DFT results

1. tetragonal La2SnSe (I4_1/amd): r2SCAN+rVV10 principal component of the electric field gradient at the selenium site -0.09 ×10²¹ V/m², Se quadrupolar asymmetry parameter η_Q 0.00